hexagonal VHf6Sb2 [P-62m], under 3 GPa pressure | PBEsol | volume per atom 20.1 Å^3/atom
ZnPbO3 [R32] | LDA | volume per atom 12.1 Å^3/atom